formula; theory; interfacial energy per unit area (γ_int) [J/m^2]
InGaP2(110) covered by SrVO3; r²SCAN; 0.02
germanium(110) covered by ZrVSi; r²SCAN; 0.79
α-Ga2O3(0001) covered by platinum ditelluride; r²SCAN; 1.30
silicon(111) covered by Er5Si3, with interfacial Ga; r²SCAN; 0.42
silicon(001) covered by zirconium monosilicide, with interfacial In; r²SCAN; 1.56
silicon(001) covered by Ru2Si, with interfacial Te; r²SCAN; 0.12
AuIn2 on 4H-SiC(0001); r²SCAN; 1.99
C49-TiSi2 on CdTe(001); r²SCAN; 0.65